First-principles data

r2SCAN+rVV10 predicts that tetragonal CuHgCdAlTe$_{4}$ (space group I$\bar{4}$) has a net magnetic moment μ of 0.00 μB/atom.
DFT-r2SCAN gives monoclinic Mo$_{2}$AlGe$_{3}$ (molybdenum aluminum germanide) (space group C2) a net magnetic moment μ of 0.12 μB/atom.
r2SCAN+rVV10 gives tetragonal Ca$_{2}$In$_{13}$Sb (calcium indium antimonide) (space group P4/mmm) a net magnetic moment μ of 0.00 μB/atom.
vdW-DF3-opt2 predicts that tetragonal PdRe$_{2}$O$_{8}$ (palladium rhenium oxide) (space group P$\bar{4}$) has a net magnetic moment μ of 0.00 μB/atom.
r2SCAN+rVV10 gives orthorhombic RbBiO$_{2}$ (rubidium bismuth oxide) (space group Pbcn) a net magnetic moment μ of 0.00 μB/atom.
DFT-r2SCAN gives hexagonal NaGeN (space group P6$_{3}$mc) a net magnetic moment μ of 0.00 μB/atom.
r2SCAN+rVV10 gives rhombohedral SrPb(BO$_{3}$)$_{2}$ (space group R$\bar{3}$) a net magnetic moment μ of 0.00 μB/atom.
DFT-HSE06 gives tetragonal CaLa$_{2}$Al$_{2}$O$_{7}$ (calcium lanthanum aluminum oxide) (space group I4/mmm) a net magnetic moment μ of 0.00 μB/atom.
DFT-r2SCAN predicts that orthorhombic CaTc$_{2}$Ge$_{2}$ (calcium technetium germanide) (space group Imma) has a net magnetic moment μ of 0.00 μB/atom.
DFT-r2SCAN gives orthorhombic PbPdO$_{2}$ (lead palladium oxide) (space group Imma) a net magnetic moment μ of 0.00 μB/atom.
r2SCAN+rVV10 predicts that Ra4Ba4PtHf7O24 (space group P3m1) has a net magnetic moment μ of 0.00 μB/atom.
DFT-r2SCAN predicts that trigonal Y$_{2}$SeS$_{2}$ (space group P$\bar{3}$m1) has a net magnetic moment μ of 0.00 μB/atom.
DFT-r2SCAN predicts that trigonal ordered Mg$_{0.125}$Zn$_{0.875}$O (space group P3m1) has a net magnetic moment μ of 0.00 μB/atom.
DFT-r2SCAN gives LaPrFeN2 (space group Pnma) (remark: 4f moments left out) a net magnetic moment μ of 0.47 μB/atom.
r2SCAN+U gives orthorhombic Ni$_{4}$TaNb$_{4}$Sb$_{3}$O$_{24}$ (space group Cmm2) a net magnetic moment μ of 0.00 μB/atom.
r2SCANh predicts that delafossite PrCuO$_{2}$ (remark: 4f moments left out) has a net magnetic moment μ of 0.00 μB/atom.
DFT-HSE06 gives AlGeO3 (space group P63/mcm) a net magnetic moment μ of 0.00 μB/atom.
DFT-r2SCAN gives triclinic Sc$_{3}$Ti$_{4}$Ge$_{2}$N$_{10}$ (space group P$\bar{1}$) a net magnetic moment μ of 0.00 μB/atom.
DFT-r2SCAN gives orthorhombic Sr-In compound SrIn (space group Fdd2) a net magnetic moment μ of 0.00 μB/atom.
DFT-r2SCAN predicts that triclinic ordered Cd$_{0.25}$Zn$_{0.75}$MnS$_{2}$ (space group P1) has a net magnetic moment μ of 0.00 μB/atom.
r2SCAN+rVV10 predicts that hexagonal V$_{2}$WSe$_{3}$S$_{3}$ (space group P6$_{3}$cm) has a net magnetic moment μ of 0.00 μB/atom.
r2SCAN+rVV10 gives rhombohedral Na$_{6}$Tl(N$_{3}$)$_{7}$ (space group R$\bar{3}$) a net magnetic moment μ of 0.00 μB/atom.
DFT-r2SCAN gives triclinic ordered Gd$_{2}$W$_{1.75}$Mo$_{1.25}$O$_{12}$ (space group P1) (remark: the magnetic order is undecided) a net magnetic moment μ of 0.00 μB/atom.
DFT-r2SCAN predicts that orthorhombic NiPt$_{6}$I$_{14}$ (nickel platinum iodide) (space group Cmce) has a net magnetic moment μ of 0.00 μB/atom.
r2SCAN+U predicts that KNbWO6 (space group Ima2) has a net magnetic moment μ of 0.00 μB/atom.
DFT (LDA) gives tetragonal Pd-Zn compound Pd$_{2}$Zn (space group I4/mmm) a net magnetic moment μ of 0.00 μB/atom.
DFT-r2SCAN gives tetragonal Ta$_{2}$MoO$_{6}$ (tantalum molybdenum oxide) (space group P4$_{2}$/mnm) a net magnetic moment μ of 0.00 μB/atom.
DFT-r2SCAN predicts that orthorhombic Hg$_{2}$ZnTe$_{3}$ (mercury zinc telluride) (space group Cmc2$_{1}$) has a net magnetic moment μ of 0.00 μB/atom.
DFT-r2SCAN predicts that triclinic BeB$_{2}$O$_{4}$ (space group P$\bar{1}$) has a net magnetic moment μ of 0.00 μB/atom.
r2SCAN+rVV10 predicts that orthorhombic Ca$_{3}$PbTe$_{4}$ (calcium lead telluride) (space group Pmmm) has a net magnetic moment μ of 0.00 μB/atom.
r2SCAN+U predicts that triclinic Zn$_{2}$CrTa$_{2}$O$_{8}$ (zinc chromium tantalum oxide) (space group P$\bar{1}$) has a net magnetic moment μ of 0.00 μB/atom.
r2SCAN+rVV10 predicts that PbPtO2 (space group Pccm) has a net magnetic moment μ of 0.00 μB/atom.